First-principles data

Q: What does RPBE on r²SCAN geometries give for Ti substituting for Rh at the (110) antiphase boundary in RhAl [Pm$\bar{3}$m] (with a shift of 1/2[1-11], after sliding sideways from the ideal structure) (remark: not checked against measurements; the guest's magnetic state differs between sites)?
A: The segregation energy (on the site nearest the fault plane, negative if bound) is -0.736 eV.